First-principles data

Task: estimate the one-shot HSE06 on r2SCAN+rVV10 orbitals and geometries result for a substrate-free HfO2 film with a thickness of 6 cation layers, cut parallel to the (001) plane of the polar Pca21 crystal (polar axis c, 1×2 cell, with 2 × (OH⁻ added on the positive face and H⁺ added on the negative face), doped with 1 Al for Hf and 1 interstitial H per 52 Å² cell, dopants in the outermost cation layer at the polarization's positive face) (remark: the same calculation in r2SCAN+rVV10 missed its lab check).
Answer: Al segregation energy ΔE_seg (mid-film reference, negative when energetically preferred) -1.489 eV per Al

Q: What does r2SCAN on r2SCAN+rVV10 geometries give for a free-standing (001) film of 6 cation layers cut from polar orthorhombic (Pca21) ZrO2 (polar axis c, 1×2 cell, with 2 × (OH⁻ added on the positive face and H⁺ added on the negative face), doped with 1 Al for Zr and 1 interstitial H per 53 Å² cell, dopants in the outermost cation layer at the polarization's negative face) (remark: the same calculation in r2SCAN+rVV10 missed its lab check)?
A: The Al segregation energy ΔE_seg (mid-film reference, negative when energetically preferred) is -1.335 eV per Al.